Simulation summary

| compound | space group | system | functional | calculated band gap [eV] |
|---|---|---|---|---|
| Sr2Ca2Zn3 | R-3m | - | DFT-HSE06 | 0.0 |
| Sc2RuZn4 intermetallic | P4/nmm | (100) facet, 10.0 Å film | DFT-HSE06 | 0.0 |
| strontium bismuth oxide SrBi2O4 | R-3m | 2D sheet, 1 layer | HSE06+D3 | 3.9 |
| LaIrNi2 intermetallic | R3m | (11-20) facet, 4.2 Å film | HISS+SOC | 0.0 |
| La6ZnBi2 intermetallic | P-62m | - | HISS | 0.0 |
| AgAu3C4N4S4 | P1 | - | DFT-r2SCAN | 2.7 |
| Sb4SeTe5 | Imm2 | (100) facet, 6.5 Å film | DFT-HSE06 | 0.0 |
| SrPt2Zn4 intermetallic | P42/mnm | (100) facet, 11.5 Å film | HISS | 0.0 |
| cubic perovskite KCdF3 | - | - | HSE06@PBE | 5.0 |
| copper phosphide Cu2P | Fm-3m | - | TM | 0.0 |
| LaYCo2 intermetallic | Amm2 | (010) facet, 4.0 Å film | optB86b-vdW | 0.0 |
| Ti2CoPd intermetallic | Cmmm | - | DFT-r2SCAN | 0.0 |
| ZrCr2Al4 intermetallic | I4/mmm | (101) facet, 3.9 Å film | PBEsol+DMFT | 0.0 |
| Hf2V2C3 | C2/m | - | DFT-r2SCAN | 0.0 |
| Na2PdZnO4 | P2/m | - | HSEsol | 1.8 |
| yttrium silver sulfide YAgS2 | P-421m | (001) facet, 8.2 Å film | DFT-HSE06 | 3.1 |